DFT results

| crystal | space group | system | functional | theoretical band gap [eV] |
|---|---|---|---|---|
| trigonal Cu2CaSe2 | #164 | - | HSE06 | 1.8 |
| trigonal TiNb4Se8Te2 | #156 | - | rev-vdW-DF2 | 0.0 |
| HfGaIr2 | Fm-3m | - | PBEsol | 0.0 |
| rhombohedral Ga5InBSb7 | #160 | - | PBEsol | 0.0 |
| tetragonal AlNi12Si3 | #123 | +1.5% uniaxial strain parallel to [001] | r2SCAN | 0.0 |
| triclinic GaAl5N5As | #1 | +1.2% equibiaxial strain in (001) | DD-PBE0 | 2.0 |
| trigonal In2Pd4Zr3 | #164 | - | HISS | 0.0 |
| orthorhombic TlLiO | #59 | - | HSE06 | 1.3 |